single ruthenium adatom on Ru(0001) under a 1.5% biaxial tensile strain by r2SCAN+rVV10 -> d_min(adatom–Ru) at the saddle point of the lowest-energy hopping path 2.37 Å, Δz from the clean surface's topmost atom, at the saddle point of the hop with the lowest activation energy 1.82 Å, Bader charge at the transition state for the most favourable hop 0.01 e, abs(ms) of the adatom from Hirshfeld partitioning, saddle point of the lowest-barrier hop 1.88 μB